Formula; Space group; System; Theory; Remark; RPBE energy of N2 fragments coadsorbed on neighboring sites [eV]
rhombohedral Fe8Ga(10-11) slab; #148; -; RPBE; on (10−11), next to Fe; -0.70
tetragonal Th4Fe4AlSi3(001) slab; #99; -; RPBE; on the first side of (001), next to Al, Fe, Si and Th; -1.73
Ta8Nb8InSe6S; P4mm; (001) surface; RPBE; on the In side of (001), next to Nb and Ta; -2.22
orthorhombic ZrCoSi(101) slab; #62; -; RPBE; on (101), next to Co, Si and Zr; -1.12
NiRh3; Cmcm; (001) surface; RPBE; on (001), nearest to Ni; 0.19
cubic La4InTe3(100) slab; #221; -; RPBE; on the La2InTe side of (100), next to In and La; -2.06
orthorhombic La2NiSi2(010) slab; #63; -; RPBE; on (010), next to La and Ni; -2.04
tetragonal Th4MnFe3Si4(001) slab; #111; -; RPBE; on (001), next to Fe, Si and Th; -0.99
tetragonal ScCoSi(001) slab; #129; -; RPBE; on (001), next to Co, Sc and Si; -1.36
rhombohedral UHfC2(10-14) slab; #166; -; RPBE; on (10−14), next to C, Hf and U; -1.67
orthorhombic Mg3MnCo4Ni(010) slab; #74; -; RPBE; on the Mn side of (010), next to Co, Mg and Mn; -0.01